Calculated properties

- Sr2MnO4 (strontium manganese oxide) (space group I4/mmm): DFT (r2SCAN) density ρ 5.47 g/cm3, cohesive energy 5.37 eV/atom
- Mn-Ni-Cu-Ga compound Mn2Ni2CuGa (space group I4mm): DFT (r2SCAN) magnetization M 1.51 Bohr magnetons per atom
- NdMnSi (neodymium manganese silicide) (space group P4/nmm): DFT (r2SCAN) (remark: 4f moments left out) magnetization M 0.00 Bohr magnetons per atom
- Sr3NiO4 (strontium nickel oxide) (space group Pm-3m): DFT (r2SCAN) density ρ 5.18 g/cm3, E_compound − E_competing phases 277 meV atom⁻¹, cohesive energy 4.94 eV/atom
- BeAl2O4 (beryllium aluminum oxide) (space group Fd-3m): DFT (r2SCAN) formation enthalpy -3.18 eV/atom [measured: BeAl2O4 (chrysoberyl, Pnma): formation enthalpy = -2300.8 kJ/mol (298 K)]
- SrH2SiO4 (space group I-42d): hybrid DFT (HSE06) calculated band gap 7.34 eV
- Li2HfO3 (space group C2/c): hybrid DFT (HSE06) calculated lowest direct bandgap 6.10 eV
- Ag2FeF6 (space group P42/m): r2SCAN+U density ρ 4.83 g/cm3